First-principles data

When Li$_{2}$MgSe$_{2}$ [R3m, rhombohedral] is calculated with DFT (r2SCAN), the ion-clamped dielectric constant (r²SCAN) is 4.02.
We ran DFT (r2SCAN) on KBaHfNbO$_{6}$ [F$\bar{4}$3m, cubic] and found that its ion-clamped dielectric constant (r²SCAN) is 4.73.
We ran DFT (r2SCAN) on CaMg$_{2}$P$_{2}$ [P6$_{3}$/mmc, hexagonal] and found that its ion-clamped dielectric constant (r²SCAN) is 7.04.
When BeSiO$_{3}$ [Cc, monoclinic] is calculated with DFT (r2SCAN), the ion-clamped dielectric constant (r²SCAN) is 2.56.
When La$_{2}$Ac$_{4}$O$_{6}$Te$_{3}$ [Fmmm, orthorhombic] is calculated with DFT (r2SCAN), the ion-clamped dielectric constant (r²SCAN) is 5.81.
When Cs$_{4}$Te$_{2}$Se$_{3}$S [Pm, monoclinic] is calculated with DFT (r2SCAN), the ion-clamped dielectric constant (r²SCAN) is 4.82.
We ran DFT (r2SCAN) on ZnGa2GeP4 [I-4] and found that its ion-clamped dielectric constant (r²SCAN) is 9.99.
We ran DFT (r2SCAN) on ZnGeTeO6 [P312] and found that its ion-clamped dielectric constant (r²SCAN) is 3.89.
When CsScP$_{2}$S$_{6}$ [P312, trigonal] is calculated with DFT (r2SCAN), the ion-clamped dielectric constant (r²SCAN) is 4.22.
When NaBi$_{3}$S$_{5}$ [C2/m, monoclinic] is calculated with DFT (r2SCAN), the ion-clamped dielectric constant (r²SCAN) is 10.62.
When NaI [P6$_{3}$/mmc, hexagonal] is calculated with DFT (r2SCAN), the ion-clamped dielectric constant (r²SCAN) is 2.66. In experiments on NaI (Fm-3m), the electronic permittivity is 2.93.
We ran DFT (r2SCAN) on W$_{2}$Se$_{7}$ [P3, trigonal] and found that its ion-clamped dielectric constant (r²SCAN) is 11.67.